compound & space group & case & method & remark & electrical resistivity at 300 K [μΩ cm] & measured \\
\hline
ZnNb$_2$Ta$_3$ & P4/mmm & - & PBEsol & - & 24.4 & - \\
Sr$_2$Zn$_2$GeSn & P$\bar{6}$m2 & - & PBEsol & doubtful & 110.2 & - \\
Zn$_3$AuCa$_2$ & R$\bar{3}$m & - & r2SCAN & - & 15.4 & - \\
GaPtTi$_6$ & Pm$\bar{3}$ & - & r2SCAN & - & 75.4 & - \\
Zr$_3$HfGe$_2$N$_2$ & P3m1 & - & PBEsol & - & 18.8 & - \\
ZrY$_4$ & I4/m & - & PBEsol & - & 54.3 & - \\
Sc2SbSe & P-6m2 & - & r2SCAN & - & 26.6 & - \\
MoZn3Ga3 & R-3m & - & r2SCAN & doubtful: the k-mesh, or the interpolation on it, may be too coarse & 49.1 & - \\
AlMoSi & P3$_2$12 & same cell size and shape as TaAlSi & PBEsol & - & 59.3 & - \\
NiTa & P2$_1$/m & - & PBEsol & - & 28.7 & - \\
WMoRu2 & P4/mmm & - & r2SCAN & doubtful & 16.9 & - \\
Zn$_2$AuY$_3$ & P4/mmm & - & PBEsol & - & 60.9 & - \\
Pt & Fm$\bar{3}$m & (111) plane strained biaxially by +2.25%, remaining dimensions unchanged & PBEsol & - & 9.9 & unstrained Pt (Fm-3m): resistivity = 10.5 μΩ cm (bulk) \\
TiSn2 & Fddd & - & r2SCAN & - & 18.6 & - \\
PdPtSc$_2$ & Fm$\bar{3}$m & - & r2SCAN & - & 14.0 & - \\
CaAl4 & I4/mmm & - & r2SCAN & - & 22.8 & - \\